Calculated properties

At the perturbation theory (r²SCAN) level, cubic Cu3Lu3Sb4 in I-43d (temperature: 600, bands: hse06, carriers: holes, doping: 19) shows an electronic contribution to the dielectric constant as entered in AMSET of 23.3.